First-principles data

| formula | system | method | remark | result |
|---|---|---|---|---|
| wurtzite AlN | C-H pair (C(N)–Hᵢ) | PBE0 | C_N–H_i(+4) may not be converged | (+/4+) thermodynamic transition level above the valence band edge 0.54 eV |
| cubic CdTe | As-vacancy pair (As(Te)–V(Cd)) | r²SCAN | As_Te–v_Cd(+2) can rearrange into a lower defect; the host may rearrange around As_Te–v_Cd(-1); As_Te–v_Cd can rearrange into a lower defect | (−/2+) thermodynamic transition level above the valence band edge 0.34 eV |